Simulation summary

r2SCAN, for the best-conducting or the mean polarisation gives Dy4TiS6 (C2/m) (remark: above a zero of ε1 at 0.80 eV that is too damped to count) a ħω_p of the lowest plasmon (most conductive polarisation or polarisation average) of 2.23 eV.
r2SCAN with spin-orbit coupling gives BiAsO4 (Pmn21) a r2SCAN spin splitting at the valence band maximum of 29 meV, a CBM spin splitting (r2SCAN) of 619 meV and a r2SCAN VBM valley splitting of 0.000 meV.
r2SCAN+rVV10 with independent particles and HSE06's gap, at long wavelengths predicts that YOBr2 (C2/m) has a long-wavelength birefringence in the independent-particle approximation of 0.363 and a long-wavelength refractive index (IPA) of 1.99.
r2SCAN predicts that Ti6Si2B (P-62m) has a magnetization M of 0.00 μB/atom.
r2SCAN+rVV10 gives KCu2Sb4 (Fddd) a volumetric mass density of 5.42 g/cm3, a decomposition energy (negative if stable) of 76 meV/atom, a cohesive energy of 3.00 eV/atom and a Fermi-level density of states of 0.23 per eV per atom.
r2SCAN, of the electrons alone predicts that Cd2SbP2I (C2/c) has a birefringence of 0.049 and an index of refraction (n) of 3.074.
vdW-DF-cx predicts that BaPb2Cl6 (P321) has a magnetization M of 0.00 μB/atom.
r2SCAN gives V2GaN (P63/mmc) a highest magnetic moment on any atom of 0.81 μ_B, a net magnetization of 0.00 T, a magnitude of the spin polarization at the Fermi level of 0.0 % and an E(lowest non-FM order) − E(FM) of -10 meV per magnetic atom.
r2SCAN gives CsTl7 (R-3m) a formation energy per atom of -0.02 eV/atom.
DD-r2SCANH with spin-orbit coupling gives HgIF (Pmmn) a theoretical band gap of 1.96 eV.
r2SCAN with independent particles and HSE06's gap, at 589 nm gives ScAcO3 (R-3c) a real refractive index (589 nm) of 2.08.
r2SCAN predicts that Th2Tl (I4/mcm) has a logarithmic average phonon frequency ω_log in r2SCAN of 7.1 meV, an intrinsic London penetration depth calculated with r²SCAN of 70 nm, an intrinsic coherence length ξ0 from r²SCAN of 1416 nm and a λ × mean-squared phonon energy of 29 meV².